DFT results

compound	space group	case	theory	V/N [A^3/atom]
Pb3SnS4	C2/m, monoclinic	-	BEEF-vdW	27.3
AgCu2AsTe4	I-42m, tetragonal	+1.6% biaxial strain in the (001) plane	r2SCAN	28.3
MgHgZnSe3	P3m1, trigonal	-3% biaxial strain in the (11-20) plane	PBEsol	24.9
Pb5SnTe6	C2/m, monoclinic	+0.75% biaxial strain in the (100) plane	PBEsol	33.3
LaRu2GeP	I4mm, tetragonal	+1% biaxial strain in the (001) plane	SevenNet-0 (machine-learned potential)	18.7
MgPd2Cu	P4/mmm, tetragonal	-	OFR2	14.1
YHBrI	P63mc, hexagonal	at 1 GPa	vdW-DF-cx	22.9
CuNiSn4	P4/mmm	-	BEEF-vdW	22.4